formula & system & theory & result \\
\hline
second transition state in the aqueous cleavage of the Sn-O bond of Sn(OH)3-OIn(OH)2(H2O) (a cluster model of an oxide of In, Ga, Zn or Sn, such as IGZO or ITO) by HF with H3O⁺ & 3 further explicit waters, etchant at 1 mol/L, its parts already together, a path on which the metal first binds the new group; at this point: Sn-O breaks & B3LYP-D4/C-PCM & Sn(central)–O(leaving) bond length 3.135 Å; imaginary frequency magnitude 86 cm⁻¹ \\
gaseous Sn(OH)2⁻ & doublet, anion of: dihydroxotin & ωB97X-D3(BJ) & center-to-ligand Sn-O separation 2.077 Å; O-Sn-O bond angle 93 degrees \\
first TS of Sn-O cleavage (SnO₂ cluster model Sn(OH)₃-OSn(OH)₃, etching species F⁻, aqueous) & 1 further explicit water, etchant at 1 mol/L, a path on which the metal first binds the new group; at this point: Sn-F forms and H transfer & B3LYP-D4/C-PCM & Sn(central)–O(leaving) bond length 1.958 Å; imaginary frequency magnitude 69 cm⁻¹; r(Sn–F, forming) 2.885 Å; ∠(incoming group···central atom–leaving group) 80 degrees \\
fourth transition state in the aqueous cleavage of the Sn-O bond of Sn(OH)3-OSi(OH)3 (a cluster model of a silicate of Sn) by HF2⁻ & 3 further explicit waters, etchant at 1 mol/L, a path on which the metal first binds the new group; at this point: Sn-O breaks & B3LYP-D4/C-PCM & Sn(central)–O(leaving) bond length 3.298 Å; imaginary frequency magnitude 46 cm⁻¹ \\